Computed values

Q: What does r2SCAN with semicore states give for an In atom (bonded to 4 O at 2.02 to 2.09 Å) in a-InGaZnO4 at a low density of 4.75 g/cm³ (defect-free, quenched sample 7) (remark: such values missed their lab check, which had only other elements; a learned potential made the glass)?
A: The C_Q (e²qQ/h) of ¹¹⁵In is 402 MHz.

Task: estimate the HSE06 ΔSCF on r2SCAN+rVV10 geometries result for an F atom (in F5Mo; bonded to Mo; F-Mo 1.81 Å; one of 2 alike) of reacted MoF6 (split into F5Mo (on O and Ti) and F (on Ti)) on bare anatase TiO2(101) (coverage 0.86 per nm²) (remark: its lab check passed, but had no case like this; other products may be lower; less sure, as electrons probably drifted into a level that the hole pulls down).
Answer: binding energy Eb of the fluorine 1s level with respect to the vacuum level of the surface without adsorbates (calibrated to one measured line) 691.39 eV

Task: estimate the HSE06 result for near-interfacial V_O in an amorphous HfO2/In2O3 bilayer, both layers amorphous (2.0 Å into the amorphous HfO2 from interface 1, total charge +1, reaction: H in the O vacancy → the vacancy + H on a nearby anion) (remark: one path at one site in one model; not checked against measurements).
Answer: Ea,fwd 1.54 eV

Task: estimate the a collision-limit estimate on CCSD(T)//PBE0-D3(BJ) result for the gas-phase reaction TeF → Te + F (remark: not checked against measurements; spin-orbit coupling is treated only roughly).
Answer: log₁₀ of the upper-bound high-pressure-limit rate coefficient in s⁻¹ at 200 °C -21.5, log₁₀ of the upper-bound high-pressure-limit rate coefficient in s⁻¹ at 300 °C -15.1 and log₁₀ of the upper-bound high-pressure-limit rate coefficient in s⁻¹ at 400 °C -10.6

Q: What does transition-state theory on RPBE//r2SCAN+rVV10 give for the etch step (*N)2(*NH)Si(OH) + HF(g) → (*N)(*NH)SiF(OH) + *NH (HF breaking the Si-N back bond (to *N), with a neighbouring group of the surface as the proton's relay) on β-phase Si3N4 (0001) surface functionalized with OH at 6.0 groups/nm² and NH at 6.0 groups/nm² (1.50 nm² cell) (remark: r2SCAN+rVV10 missed its lab check on barriers; the surface is metastable, as it has a lower form)?
A: The base-10 logarithm of the reaction rate in s⁻¹ per unoccupied site, starting from the gaseous reactant at 1 Torr and 25 °C is -19.4, the base-10 logarithm of the reaction rate in s⁻¹ per unoccupied site, starting from the gaseous reactant at 1 Torr and 250 °C is -10.1, the base-10 logarithm of the reaction rate in s⁻¹ per unoccupied site, starting from the gaseous reactant at 1 Torr and 600 °C is -5.1, the log10 of the rate constant in s⁻¹ for reaction from the adsorbed state at 25 °C is -13.2 and the log10 of the rate constant in s⁻¹ for reaction from the adsorbed state at 250 °C is -2.2.

Task: estimate the rev-vdW-DF2 result for Sb substituting for Ga in free-standing monolayer GaS (remark: such values missed their lab check).
Answer: acceptor level (1−/0) above Ev 2.14 eV, acceptor level (1−/0) below Ec 0.29 eV, (0/-1) transition level referenced to vacuum -4.31 eV, double acceptor level (2−/1−) above Ev 2.90 eV, double acceptor level (2−/1−) below Ec -0.47 eV and (-1/-2) transition level referenced to vacuum -3.55 eV

Task: estimate the PBEsol on HSE06 geometries result for C on Al's site in alpha-Al2O3 (R-3c) (charge 0, spin 1/2, about C3 symmetry, nucleus: C with 3 O at 1.40 Å, part of the defect and with the most spin).
Answer: ¹³C Fermi contact term a 492 MHz, b(¹³C) (where A∥ = a + 2b) 75.7 MHz and Voronoi spin population of the atom 0.666 electrons

Task: estimate the ωB97M(2)//PBE0-D3(BJ) result for the gas-phase reaction TaCl4(OEt) → TaCl3(OEt) + Cl.
Answer: DH_298 (bond dissociation enthalpy) 381.3 kJ/mol

Q: What does r²SCAN give for interstitial silicon in quartz (SiO2) (P3_221) (charge +2, C1 symmetry, local vibrational mode: the highest of 3 found about its light atoms, mostly of atoms other than the defect's Si, in a phonon gap) (remark: its lab check passed, but had no case like this; further local modes may be missing)?
A: The ²⁸Si→³⁰Si isotope shift of the harmonic frequency for the defect's Si atom is -1.9 1/cm.

Task: estimate the ωB97M-V//ωB97X-D3(BJ) result for the gas-phase ion-pair formation e⁻ + ZnMePh → ZnPh⁺ + CH3⁻ + e⁻ (remark: not checked against measurements).
Answer: thermodynamic energy threshold E_thr at 0 K 10.23 eV

Q: What does PBEsol ΔSCF on r2SCAN+rVV10 geometries give for a C atom (in C2H5; bonded to 2 H and C, and to 2 Mo of the surface) of reacted ZnEt2 (split into C2H5Zn (on Mo) and C2H5 (on Mo)) on 0.5 ML O(3-fold hollow)/Mo(110)-(2×1) (coverage 0.89 per nm²) (remark: not checked against measurements; other products may be lower)?
A: The core-level C 1s binding-energy shift (relative to C bonded to 2 H, C and Zn in gaseous ZnEt2, after adding the adsorbate-free surface's work function) is -0.81 eV.

Task: estimate the r²SCAN result for W at the Σ13 (31-40)[0001] symmetric tilt grain boundary in hcp Ru (substituting on the most compressed Ru site, one solute atom per 0.83 nm²) (remark: this method missed its lab check).
Answer: segregation energy relative to a substitutional site in bulk Ru (negative = favorable segregation) -0.14 eV

Q: What does r2SCAN + SOC + Boltzmann transport with a constant mean free path give for CsCl-type ScRh (r2SCAN structure) (remark: the same calculation in r2SCAN missed its lab check)?
A: The apparent carrier concentration from the magnitude of the mean Hall coefficient at 295 K is 3.87 ×10²² cm⁻³ and the Hall mobility μH at 295 K per nanometer of mean free path is 0.898 cm2/V·s.

Task: estimate the r²SCAN result for an undercoordinated C atom with three Si neighbours near the interface of 4H-SiC/SiO2 on the polar faces of the 4H-SiC (0.8 Å into the 4H-SiC from interface 2, the C face, (000-1), of 4H-SiC against SiO2, total charge 0, reaction: C-F + H2O → C-OH + HF) (remark: one path at one site in one model; an end point may not be fully relaxed; the reactants have a lower arrangement; not checked against measurements).
Answer: Ea,fwd 3.76 eV and reaction energy (negative = exothermic) -0.08 eV

Task: estimate the PBEsol on r2SCAN+rVV10 geometries result for a free-standing (112) slab of tetragonal (P42/nmc) ZrO2 with 8 cation layers (indexed on a 3.6 × 3.6 × 5.2 Å cell, with 3 HF taken up on each face per 37 Å² cell) (remark: not checked against measurements; it may have no barrier to the lower form; sensitive to the arrangement of H; only metastable).
Answer: abs(E_vac(top face) − E_vac(bottom face)) 0.01 eV

Task: estimate the ωB97M-V//ωB97X-D3(BJ) result for the gas-phase dissociative ionization e⁻ + La(iPrCp)2 → La(iPrCp)⁺ (rearranged) + iPrCp + 2 e⁻ (remark: not checked against measurements).
Answer: thermodynamic energy threshold E_thr at 0 K 8.83 eV